{"formula": "free-standing ZrO2 slab (parent phase: polar orthorhombic Pca21, orientation: (111), cation layers: 5)", "case": "polar axis c, with 4 HF taken up on each face per 46 Å² cell", "xc": "r2SCAN+rVV10", "remark": "not checked against measurements", "mean Bader charge of the cations in cation layer 1 from the face the polarization points toward [e]": 2.71, "mean Bader charge of the cations in cation layer 2 from the face the polarization points toward [e]": 2.69, "mean Bader charge of the cations in cation layer 3 from the face the polarization points toward [e]": 2.68, "mean Bader charge of the cations in cation layer 4 from the face the polarization points toward [e]": 2.68, "mean Bader charge of the cations in cation layer 5 from the face the polarization points toward [e]": 2.73}
{"formula": "free-standing HfO2 slab (parent phase: polar orthorhombic Pca21, orientation: (110), cation layers: 8)", "case": "polar axis c, with 3 × (O added as a peroxide) on each face per 36 Å² cell", "xc": "r2SCAN+rVV10", "remark": "not checked against measurements", "cation Bader charge averaged over cation layer 1 (layer 1 at the face with the higher vacuum level) [e]": 2.59, "cation Bader charge averaged over cation layer 2 (layer 1 at the face with the higher vacuum level) [e]": 2.64, "cation Bader charge averaged over cation layer 3 (layer 1 at the face with the higher vacuum level) [e]": 2.66, "cation Bader charge averaged over cation layer 4 (layer 1 at the face with the higher vacuum level) [e]": 2.66, "cation Bader charge averaged over cation layer 5 (layer 1 at the face with the higher vacuum level) [e]": 2.66, "cation Bader charge averaged over cation layer 6 (layer 1 at the face with the higher vacuum level) [e]": 2.66}
{"formula": "free-standing (011) slab of nonpolar orthorhombic (Pbcn) Hf0.5Zr0.5O2 with 7 cation layers", "case": "indexed on a 4.9 × 5.7 × 5.2 Å cell, Hf and Zr in alternate planes, bare", "xc": "r2SCAN+rVV10", "remark": "not checked against measurements", "cation Bader charge averaged over cation layer 1 (layer 1 at the face with the higher vacuum level) [e]": 2.57, "cation Bader charge averaged over cation layer 2 (layer 1 at the face with the higher vacuum level) [e]": 2.65, "cation Bader charge averaged over cation layer 3 (layer 1 at the face with the higher vacuum level) [e]": 2.68, "cation Bader charge averaged over cation layer 4 (layer 1 at the face with the higher vacuum level) [e]": 2.67, "cation Bader charge averaged over cation layer 5 (layer 1 at the face with the higher vacuum level) [e]": 2.67, "cation Bader charge averaged over cation layer 6 (layer 1 at the face with the higher vacuum level) [e]": 2.65}